compound  case  method  remark  elastic constant C44 [GPa]  elastic constant C55 [GPa]  elastic constant C66 [GPa]
HfO$_2$:Si in the polar orthorhombic phase at 12.5% cation substitution, the dopants filling adjacent (100) cation planes in turn  stress-free, Hf28Si4O64 cell, single domain, axis 1 the long one and 3 along the polarization as counted from fluorite  HSE06 hybrid DFT  not checked against measurements  94  67  116
polar o-HfO$_2$ with 6.25% of the cations replaced by Fe and 1.56% of the O sites left vacant as compensation  stress-free, one quasi-random Hf30Fe2O63 cell, single domain, axis 1 the long one and 3 along the polarization as counted from fluorite  DFT (PBEsol)  not checked against measurements  79  75  116
polar o-HfO$_2$ with 6.25% of the cations replaced by La and 1.56% of the O sites left vacant as compensation  (111) film at +1% biaxial strain, one quasi-random Hf30La2O63 cell, single domain, axis 1 the long one and 3 along the polarization as counted from fluorite  DFT-LDA  not checked against measurements  87  81  116
Pca2₁ HfO$_2$ with an uncompensated oxygen-vacancy concentration of 1.56% of the O sublattice  (001) film at +2% biaxial strain, Hf32O63 cell, single domain, axis 1 the long one and 3 along the polarization as counted from fluorite  DFT (PBEsol)  not checked against measurements  86  76  112
Ce-doped o-ZrO$_2$ (Pca2₁) at 12.5% of the cation sites, with the dopants layered in successive adjacent cation planes perpendicular to b  stress-free, Zr28Ce4O64 cell, single domain, axis 1 the long one and 3 along the polarization as counted from fluorite  DFT-LDA  not checked against measurements  78  81  111
polar orthorhombic (Pca21) HfO2  (011) film at +1% biaxial strain, single domain, axis 1 the long one and 3 along the polarization as counted from fluorite  DFT-LDA  not checked against measurements  96  96  139
polar orthorhombic Hf$_{0.5}$Zr$_{0.5}$O$_2$ (No. 29) with 6.25% of the anions replaced by N and 3.12% of the O sites vacant to balance charge  stress-free, one quasi-random Hf16Zr16O58N4 cell, single domain, axis 1 the long one and 3 along the polarization as counted from fluorite  HSE06 hybrid DFT  not checked against measurements  78  73  102
polar orthorhombic Hf$_{0.5}$Zr$_{0.5}$O$_2$ (space group Pca2_1) with 12.5% of the cations replaced by Lu and 12.5% by Nb  stress-free, one quasi-random Hf12Zr12Lu4Nb4O64 cell, single domain, axis 1 the long one and 3 along the polarization as counted from fluorite  HSE06 hybrid DFT  not checked against measurements  88  75  117
polar orthorhombic (Pca21) ZrO2 with Ga on 6.25% of the cation sites and Nb on 6.25% of the cation sites  stress-free, one quasi-random Zr28Ga2Nb2O64 cell, single domain, axis 1 the long one and 3 along the polarization as counted from fluorite  DFT-LDA  not checked against measurements  78  82  116
polar o-Hf$_{0.5}$Zr$_{0.5}$O$_2$ with 6.25% of the cations replaced by Ba and 3.12% of the O sites left vacant as compensation  (001) film at +2% biaxial strain, one quasi-random Hf15Zr15Ba2O62 cell, single domain, axis 1 the long one and 3 along the polarization as counted from fluorite  r2SCAN+rVV10  not checked against measurements  79  60  80
polar o-ZrO$_2$ with 6.25% of the cations replaced by Sr and 3.12% of the O sites left vacant as compensation  (001) film at -2% biaxial strain, one quasi-random Zr30Sr2O62 cell, single domain, axis 1 the long one and 3 along the polarization as counted from fluorite  r2SCAN+rVV10  not checked against measurements  86  83  114
polar o-ZrO$_2$ with 3.12% of the cations replaced by Sr and 1.56% of the O sites left vacant as compensation  (001) film at -3% biaxial strain, one quasi-random Zr31SrO63 cell, single domain, axis 1 the long one and 3 along the polarization as counted from fluorite  DFT (PBEsol)  not checked against measurements  83  90  130